Computed values

crystal  theory  d$_{TS}$(C-H), breaking bond [Å]  hydrogen-oxygen distance in the activated complex (bond being formed) [Å]  magnitude of the TS imaginary frequency with the slab atoms held fixed [cm-1]  net Bader charge on the adsorbate in the activated complex [e]  ZPE difference between transition state and initial state [eV]
conversion of adsorbed CCHCCHCH(C)O and adsorbed oxygen into adsorbed CCHCCCH(C)O and adsorbed OH on Ru(10$\bar{1}$5)  rev-vdW-DF2  1.47  1.24  1577  -2.44  -0.21